Pt2Al3 (space group P-3m1, no. 164), Pt randomly substituted for Al, 6.0 per 100 lattice sites, or 10% of the Al sites by DFT (PBEsol) → smallest nearest-neighbour separation between platinum atoms 2.59 angstrom, minimum Pt–Al nearest-neighbor distance 2.42 angstrom, smallest nearest-neighbour separation between aluminum atoms 2.74 angstrom